- zinc-blende GaAs (space group F-43m), Ga on As's site next to N on As's site, charge 0, spin 1, about Cs symmetry, nucleus: As with 4 Ga at 2.45 to 2.52 Å, 3.91 Å from the atom with the most spin, mean of 2 alike: DD-PBE0 on HSE06 geometries (remark: the ground state is unsure; the isotropic part lacks core polarization) isotropic part of the ⁷⁵As hyperfine interaction 16.6 MHz, axial hyperfine interaction parameter b for ⁷⁵As (where A∥ = a + 2b) 10.2 MHz